Crystal	Symmetry	Case	Functional	Result
A15 Cr3Rh	-	+0.5% biaxial strain parallel to (001)	DFT-r2SCAN	ρ_calc 8.816 g/cm3; average nearest-neighbor distance 2.361 Å; shortest bond length from Rh to its first coordination sphere 2.566 Å; maximum first-shell bond length around rhodium 2.578 Å; strain along the (001) plane normal -0.357 %
W3SSe5	Cm	-	r²SCAN+D3(BJ)	mean W-site bond distance (CN = 6) 2.510 Å